[a calculation of masses (PBEsol's bands fitted to HSE06's, with spin-orbit coupling)] Mg₆SbPN₂ (P4/mmm), carriers: both: complexity factor of the holes in HSE06 = 1.4, assured complexity factor of the holes in HSE06 = 1.4, least vertical distance from the holes' band to the next, near its edge, in HSE06 = 0.17 eV
[a calculation of masses (PBEsol's bands fitted to HSE06's, with spin-orbit coupling only for holes)] cubic barium calcium tungsten oxide, carriers: both: complexity factor of the holes in HSE06 = 4.7, assured complexity factor of the holes in HSE06 = 4.7, least vertical distance from the holes' band to the next, near its edge, in HSE06 = 0.00 eV